Calculations on V_O near the orthorhombic HfO2(100)/amorphous SiO2 interface (site in the amorphous SiO2 film, 4.6 Å off interface 2, CN = 2 (Si)) with HISS (remark: one site in one model; shallow levels aren't counted) yield a stable charge state (E_F at VBM of orthorhombic HfO2) of 2 e and a favored charge state at E_F = E_C of orthorhombic HfO2 of 0.00 e.